DFT results

Task: estimate the HSE06 result for a vanadium atom occupying a titanium lattice site in Ti2HfBa3O9 (No. 164) (1 in 4).
Answer: net spin magnetization integrated over the cell 1 Bohr magnetons and maximum site-projected spin moment 0.862 Bohr magnetons

Task: estimate the r2SCAN result for the (010) surface of Ca6AuZn5 (Cmmm) (15.3 Å film).
Answer: computed band gap 0.00 eV